First-principles data

Ge2Si in P1, no. 1, germanium-site bismuth (BiGe) (site 2 of 8), substitution level 1/16 | r2SCAN | lattice constant a 4.024 Å | lattice constant b 6.523 Å | lattice constant c 10.50 Å | mean distance from the doped site to its 4 nearest neighbours 2.677 Å | change in volume per atom 3.505 %
Cu3Mo2O9 in P-1, no. 2, molybdenum-site tungsten (WMo) (site 2 of 2), substitution level 1/4 | PBEsol (remark: doubtful: the cells may be in different spin or electronic states, so their differences needn't come from the stated change) | spin polarisation near the Fermi level 15.30 % | largest spin moment on one atom 0.562 μB
pyrite-type RhO2, (110) face, film thickness 5.1 Å | mBEEF | density of states within about 0.2 eV of the Fermi level 0.338 states/eV per atom
CaNi3CuB in P6/mmm, no. 191 | LDA | density of states within about 0.4 eV of the Fermi level 0.379 states/eV per atom
CsPdCl3 in Ibam, no. 72, palladium-site gold (AuPd), substitution level 1/8 | B3LYP | computed gap between filled and empty levels 2.168 eV | net spin moment of the cell 1 μB | largest spin moment on one atom 0.450 μB
RuAg6Ir2 in Immm, no. 71 | SevenNet-l3i5 (machine-learned potential) | energy of formation 0.5 eV/atom
CaCr2Se4 in P2/m, no. 10, chromium-site manganese (MnCr) (site 2 of 2), substitution level 1/8 | r²SCAN+rVV10 | net spin moment of the cell 25.01 μB | largest spin moment on one atom 4.022 μB
HgGa2Se2 in C2/m, no. 12 | PBEsol | transverse speed of sound in a polycrystal 1.323 km/s | elastic Debye temperature 147.5 K
MnPdP in P-62m, no. 189, neutral hydrogen interstitial (H(i)), supercell of 27 atoms | HISS | density of states within about 0.4 eV of the Fermi level 0.275 states/eV per atom | spin polarisation near the Fermi level 1.53 % | net spin moment of the cell 30.01 μB | largest spin moment on one atom 3.582 μB
Ir8SeO15 in R3, no. 146 | HSE12s | density of states within about 0.4 eV of the Fermi level 0.439 states/eV per atom
LaYSc2Cu4O8 in C2/m, no. 12 | MACE-MPA-0 (machine-learned potential) | shear modulus (Hill average) 34.46 GPa | Young's modulus (Hill average) 94.09 GPa | highest zone-centre vibration of the computed cell 708.6 cm⁻¹ | energy of mixing from YScCu2O4 and LaScCu2O4 in the P-3m1 structure 0.269 meV/atom | Poisson's ratio (Hill average) 0.365 | longitudinal speed of sound in a polycrystal 5.820 km/s
Rh3Co7 in Cm, no. 8, rhodium-site silver (AgRh) (next to 10 Co and 2 Rh), substitution level 1/9 | r2SCAN | lattice constant a 4.482 Å | lattice constant b 12.96 Å | lattice constant c 4.115 Å | mean distance from the doped site to its 12 nearest neighbours 2.605 Å | change in volume per atom 0.798 %
MnCr3Ga2 in Amm2, no. 38 | TASK | density of states within about 0.4 eV of the Fermi level 0.672 states/eV per atom
WC-type ZrSe, (11-20) face, film thickness 10.6 Å | r2SCAN | computed band gap 0.0 eV
SnPtSe4 in P-3m1, no. 164, neutral selenium monovacancy (VSe) (site 1 of 4), supercell of 48 atoms | r²SCAN+D3(BJ) | mean outward shift of the defect site's first shell of neighbours 0.055 Å | largest shift of a host atom 0.107 Å
MgRuO4 in P21/c, no. 14 | SevenNet-l3i5 (machine-learned potential) | shear modulus (Hill average) 59.70 GPa | Young's modulus (Hill average) 158.6 GPa | Poisson's ratio (Hill average) 0.328 | longitudinal speed of sound in a polycrystal 7.016 km/s | transverse speed of sound in a polycrystal 3.546 km/s | elastic Debye temperature 531.6 K
AgSnSb in F-43m | LAK | computed band gap 0.0 eV
Rb2PdH4 in I4/mmm | r2SCAN | energy of formation -0.3 eV/atom
NaLiTe in P4/nmm, no. 129 | PET-OMAD-S (machine-learned potential) | shear modulus (Hill average) 14.52 GPa | Young's modulus (Hill average) 36.16 GPa | elastic constant C11 48.35 GPa | elastic constant C12 7.76 GPa | elastic constant C13 15.07 GPa | elastic constant C33 40.47 GPa
Ni5As in C2/m, no. 12, arsenic-site zinc (ZnAs), substitution level 1/6 | PBEsol | density of states within about 0.4 eV of the Fermi level 1.393 states/eV per atom | spin polarisation near the Fermi level -8.57 % | net spin moment of the cell 2.355 μB | largest spin moment on one atom 0.183 μB
Pb6S2TeSe3 in C2, no. 5 | HSE06 | density 7.895 g/cm³ | mean distance to the nearest neighbour 3.013 Å | lattice constant a 7.549 Å | lattice constant b 13.10 Å | lattice constant c 7.556 Å | β of the conventional cell 109.7 °
Ba3LaFe2O9 in P-3m1, neutral Ba vacancy (9-fold site), 30-atom cell, from the pure elements | r2SCAN (remark: doubtful) | defect formation energy 8.0 eV
Y2Ga3Al3 in R-3m, (0001) surface, 9.3 Å film | PBEsol | work function 3.8 eV
ordered inverse spinel Mg2TiO4, magnesium-site vanadium (6-fold site), substitution level 1/8 | HSE06 | substitution energy 0.5 eV
MgBeSi2P4 in I-4, Sn substituting for Si (site 2 of 2), 1 in 10 | r2SCAN | lattice constant a 5.395 Å | lattice constant c 10.46 Å | mean distance from the doped site to its 4 nearest neighbours 2.505 Å | change in volume per atom 1.674 %
Nb5MoC6 in P-62m, no. 189 | SevenNet-l3i5 (machine-learned potential) | transverse speed of sound in a polycrystal 4.285 km/s | elastic Debye temperature 626.4 K
FeIn2O4 in I41/amd, no. 141, iron-site antimony (SbFe), substitution level 1/4 | PBEsol | density of states within about 0.4 eV of the Fermi level 0.407 states/eV per atom | spin polarisation near the Fermi level -84.63 % | net spin moment of the cell 11.77 μB | largest spin moment on one atom 3.383 μB
ordered InP0.6Sb0.4 in C2, no. 5, (100) face, film thickness 19.4 Å | optPBE-vdW (remark: doubtful: it includes the strain energy of another functional's geometry) | surface energy 0.7 J/m2
CaAgAuGeS2Se2 in C2, no. 5 | HSE06 | mean distance from Ag to its 2 nearest neighbours 2.531 Å
CaGe2P2 in R-3m, no. 166 | HSE06 | density of states within about 0.2 eV of the Fermi level 0.049 states/eV per atom
CdCoOS in P4/nmm, no. 129 | LDA (remark: doubtful: it includes the strain energy of another functional's geometry) | energy of formation -0.7 eV/atom
K2Po in Fm-3m | r2SCAN | energy of formation -1.1 eV/atom